Calculated properties

[PBEsol] NiS₆Ti₃ (P3̄1c), Zr atom occupying a Ti lattice site (Zr_Ti) (site 2 of 2), 1 of 12 replaced: energy of substitution = -0.22 eV
[EV93] ordered In₀.₂₅Ga₀.₃₇₅Al₀.₃₇₅Sb (P1), As atom occupying a Sb lattice site (As_Sb) (site 6 of 8), 1 of 16 replaced: calculated largest energy gap near the Fermi level = 0.372 eV, calculated HOMO-LUMO gap = 0.372 eV
[r²SCAN] IrPd₃Sc₂Si₄ (P4̄m2), neutral vacancy on the Ir sublattice (V_Ir), 40-atom supercell, referenced to the pure elements: E_f = 2.59 eV
[PBEsol+DMFT] Co₃Fe₂ (I4/mmm), Ir atom occupying a Co lattice site (Ir_Co) (8-fold site), 1 of 15 replaced: largest persistent d-electron local moment in the paramagnet = 2.289 μB, max. instantaneous d moment = 2.612 μB
[MACE-MPA-0 (machine-learned potential)] LuScMnFe3C4 (C2): formation energy per atom = -0.34 eV per atom
[LDA] Zr2Co3Si4 (Cmce), (110) surface, 7.2 Å film (remark: doubtful: it includes the strain energy of another functional's geometry): surface energy σ = 2.60 J m-2
[LDA] BiPSc₂ (R3m), neutral Bi interstitial (Biᵢ), 28-atom supercell: DOS within ~0.4 eV of EF = 0.511 states/eV per atom
[HSE06] GeSnTe₃ (Ima2), (010) face, 18.9 Å slab (remark: doubtful): WF = 4.46 eV
[B3PW91] ordered LaIn₀.₅Ga₀.₅O₃ (P2₁/c): calculated bandgap = 5.21 eV
[BEEF-vdW] Ag₅Au₇ (C2/m), (010) face, 4.3 Å slab: DOS within ~0.2 eV of EF = 0.283 states/eV per atom
[r²SCAN] MoRh₂ (Pnma), (001) face, 8.2 Å slab: DOS within ~0.2 eV of EF = 0.755 states/eV per atom
[PET-OMat-S (machine-learned potential)] ordered Cs₀.₅Rb₀.₅CaBi (P4mm), neutral Bi interstitial (Biᵢ), 24-atom supercell, referenced to the pure elements: E_f = 1.09 eV